Calculated properties

At the r2SCAN on HSE06 geometries level, substitutional Pt adjacent to substitutional S in diamond cubic Si (charge -1, spin 1/2, about Cs symmetry, nucleus: Si with 4 Si at 2.36 to 2.37 Å, 5.96 Å from the atom with the most spin, mean of 2 alike) (remark: this charge is never the stable one; the isotropic part lacks core polarization) shows an isotropic ²⁹Si hyperfine coupling a of -33.5 MHz and an axial ²⁹Si hyperfine coupling b (A∥ = a + 2b) of -3.94 MHz.
At the DD-PBE0 on HSE06 geometries level, a Sc atom occupying a Si lattice site adjacent to a vanadium atom occupying a Si lattice site in 4H-SiC (4H polytype, charge -1, spin 1/2, on the quasi-cubic site of Si and the quasi-cubic site of Si, about C1 symmetry, nucleus: Si with 4 C at 1.86 to 1.89 Å, 3.07 Å from the atom with the most spin, mean of 2 alike) (remark: the isotropic part lacks core polarization) shows an isotropic ²⁹Si hyperfine coupling a of -27.0 MHz and an axial ²⁹Si hyperfine coupling b (A∥ = a + 2b) of -1.64 MHz.
According to r2SCAN on HSE06 geometries, a Hg atom occupying a Si lattice site in beta-Si3N4 (charge -1, spin 1/2, about Cs symmetry, nucleus: Si with 4 N at 1.68 to 1.74 Å, 1.68 Å from the atom with the most spin) (remark: the isotropic part lacks core polarization) has an isotropic ²⁹Si hyperfine coupling a of 18.0 MHz and an axial ²⁹Si hyperfine coupling b (A∥ = a + 2b) of -1.33 MHz.